Computed values

formula, case, method, remark, surface energy [J m-2]
the (100) surface of polar orthorhombic (Pmn21) HfO2, "with water at a chemical potential of -1.5 eV from a free molecule's energy at 0 K, lowest termination found", r2SCAN+rVV10, this method missed its lab check, 1.67
the (001) surface of β (C2/m) Ga2O3, "bare, lowest termination found", r2SCAN+rVV10, not checked against measurements, 1.87
the (210) surface of antipolar orthorhombic (Pbca) Hf0.5Zr0.5O2, "long axis a, with water at a chemical potential of -1.5 eV from a free molecule's energy at 0 K, lowest termination found", r2SCAN+rVV10, this method missed its lab check, 1.64
(110) surface of rock salt (Fm-3m) AlN, "Δμ(H2O) of -1.0 eV w.r.t. an isolated water molecule at 0 K, minimum-energy termination located", r2SCAN+rVV10, this method missed its lab check, -0.99
(11-20) surface of hexagonal (P-3m1) La2O3, "Δμ(H2O) of -1.5 eV w.r.t. an isolated water molecule at 0 K, minimum-energy termination located", r2SCAN+rVV10, this method missed its lab check, 1.14